{"compound": "Ba2PdPtIn4", "space_group": "Amm2", "system": "(001) facet, terminated by half a layer of Ba, with 2 In and Pd beneath and, on the other side, terminated by half a layer of Ba, with Ba, 2 In and Pt beneath", "method": "DFT-r2SCAN", "mean surface excess energy per unit area [J/m^2]": 0.67, "average tensile surface stress (τ_11 + τ_22)/2 [N/m]": 0.4}
{"compound": "AlGeO3", "space_group": "P-31m", "system": "F on O's site, in the growth that favours it most", "method": "r2SCAN with HSE06 band edges", "remark": "further charges may be stable", "E_form (E_F at midgap) [eV]": 1.44}
{"compound": "LaCrTeO6", "space_group": "P-31c", "system": "(10-12) facet, terminated by 2 O, with 2 O and CrTe beneath, from the bulk band edges", "method": "DFT-HSE06", "E_vac − E_VBM [eV]": 7.31}
{"compound": "ErNi2B2", "space_group": "C2/c", "system": "(310) surface, ending in NiB2 over Er", "method": "DFT-r2SCAN", "E_vac − E_F [eV]": 4.21}
{"compound": "NbSi", "space_group": "Cmcm", "system": "(010) facet, Nb-terminated, with Si beneath", "method": "DFT-r2SCAN", "average surface stress (f_xx + f_yy)/2 (positive in tension) [N/m]": 4.6}
{"compound": "rhombohedral lanthanum gallate", "space_group": "R-3c", "method": "DFT-r2SCAN", "energy above the ground-state hull [meV per atom]": 0.0, "E_coh per atom [eV per atom]": 6.02, "ρ [g/cm^3]": 7.23, "measured": "LaGaO3 (perovskite, Pnma): density 7.208 g/cm³ (from unit-cell volume)"}
{"compound": "3C-silicon carbide", "system": "Sc incorporated on the Si sublattice (ScSi)", "method": "DFT-HSE06", "remark": "further charges may be stable", "(0/-) CTL above the VBM [eV]": 0.59, "(0/-) CTL below the CBM [eV]": 1.64, "measured": "SiC (6H, P63mc): defect level above the valence band 0.24 eV (for Sc, acceptor, first of two levels, thermal ionisation energy); SiC (phase not stated): defect level above the valence band 0.5 eV (for Sc, acceptor, thermal activation energy at low concentration)"}
{"compound": "filled skutterudite BaPt4Ge12", "system": "(100) facet, terminated by half a layer of Pt, with 4 Ge beneath", "method": "DFT-r2SCAN", "outward shift δz of outer Pt atoms with respect to mid-slab [Å]": -1.05}
{"compound": "monoclinic Gd2MoO6", "method": "DFT-r2SCAN", "formation energy per atom [eV per atom]": -3.15}
{"compound": "tetragonal pentamolybdenum trisilicide", "system": "dilute W impurity", "method": "DFT-r2SCAN", "remark": "it replaces Mo; with a chemical potential of -0.31 eV for the replaced atom", "solution energy relative to the elemental solute [eV]": 0.03}
{"compound": "ScSbTe3", "space_group": "Pnma", "system": "(102) facet, Te-terminated, with SbTe (out of SbTe3), Te, Sb, Te, Sc, Sc, Te, Sb, 3 Te (out of SbTe3) and Sc beneath, from the bulk band edges", "method": "DFT-HSE06", "CBM depth below vacuum [eV]": 3.71}
{"compound": "Zr0.25Mg0.75", "space_group": "P63/mmc", "system": "random mixed crystal", "method": "DFT-r2SCAN", "cell volume per atom [Å3/atom]": 22.5}